First-principles data

Q: What does HSE12 give for RbCaCO₃F (P-6m2, no. 187)?
A: The computed minimum direct band gap is 6.605 eV.